{"compound": "tetragonal ordered Zr₀.₅Ti₀.₅N", "space_group": "P4/mmm", "method": "PET-OMAD-S (machine-learned potential)", "transverse elastic wave velocity in the polycrystal [km s⁻¹]": 4.724, "elastic Debye temperature θ_D [K]": 710.6}